Computed values

Formula; Space group; Case; Method; Remark; E_surf [J/m2]
Ti-Mo compound Ti5Mo; P-1; (110) slab, 5.3 Å thick; DFT-r2SCAN; -; 2.35
silver telluride (Ag3Te); P6_3/mmc; (0001) slab, 9.5 Å thick; DFT-HSE06; doubtful: it includes the strain energy of another functional's geometry; 0.52
RaZnPF; P4/nmm; (100) surface, 8.3 Å film; r²SCAN+D4; -; 0.71
Sc4InGaN2; P-6m2; (11-20) surface, 8.0 Å film; DFT-HSE06; doubtful: it includes the strain energy of another functional's geometry; 1.52
Y4SiGeS2; I-4m2; (100) surface, 5.6 Å film; DFT-r2SCAN; -; 0.78
Ti6MoCu; I4/mmm; (100) surface, 4.3 Å film; EAM (force field); -; 1.47
rhodium platinum antimonide (RhPt3Sb8); R-3; (0001) slab, 3.7 Å thick; DFT-r2SCAN; -; 0.67
LaBaS2F; P4/nmm; (100) slab, 4.2 Å thick; r²SCAN+SOC; -; 0.59
Pd-In compound Pd3In; Pmmn; (100) slab, 6.9 Å thick; DFT-HSE06; doubtful: it includes the strain energy of another functional's geometry; 1.21
Ga4HgAs4S; R3m; (11-20) slab, 4.0 Å thick; DFT-HSE06; doubtful: the cells may differ in a second way, such as a distortion that only some of them made, so their differences needn't come from the stated change; 0.42
Hf-Pd-Cu compound Hf4PdCu; P4/mmm; (110) slab, 4.5 Å thick; N12; doubtful: it includes the strain energy of another functional's geometry; 2.01
Co-Ni-Zn compound CoNi5Zn6; Cmmm; (010) slab, 5.8 Å thick; DFT-PBEsol; -; 1.91
Ta-Pt compound Ta5Pt; C2/m; (100) slab, 4.8 Å thick; r²SCAN+SOC; doubtful: it includes the strain energy of another functional's geometry; 3.48
Sr-Mg-Pt-Ga compound SrMgPtGa2; Imm2; (100) slab, 8.7 Å thick; DFT-r2SCAN; -; 1.00
Pt-Cu-Al compound PtCu2Al; C2/m; (010) slab, 5.5 Å thick; DFT-PBEsol; -; 1.96
cobalt silicide (Co3Si); I4/mmm; (100) slab, 3.5 Å thick; BLYP; doubtful: it includes the strain energy of another functional's geometry; 1.81